{"compound": "3C-SiC", "space_group": "F-43m", "system": "B on C's site next to N on C's site, 3C polytype, charge +1, spin 1/2, about Cs symmetry, nucleus: Si with 4 C at 1.88 to 1.90 Å, 4.76 Å from the atom with the most spin, mean of 2 alike", "method": "r2SCAN on HSE06 geometries", "Voronoi atomic spin population ρ [electrons]": 0.011}
{"compound": "ferroelectric orthorhombic hafnium dioxide", "system": "tantalum replacing hafnium neighboring scandium replacing hafnium, charge -1, spin 1/2, about C1 symmetry, nucleus: Sc with 7 O at 2.12 to 2.34 Å, part of the defect, 3.67 Å from the atom with the most spin", "method": "DD-PBE0 on HSE06 geometries", "remark": "the electron may be partly the host's own", "Voronoi atomic spin population ρ [electrons]": 0.001}
{"compound": "monoclinic zirconium oxide", "system": "strontium replacing zirconium neighboring carbon replacing oxygen, charge -1, spin 1/2, on the O site with 3 Zr at a mean 2.09 Å, about C1 symmetry, nucleus: Zr with 6 O at 2.04 to 2.32 Å and 1 C at 2.27 Å, 2.27 Å from the atom with the most spin", "method": "PBEsol on HSE06 geometries", "Voronoi atomic spin population ρ [electrons]": 0.022}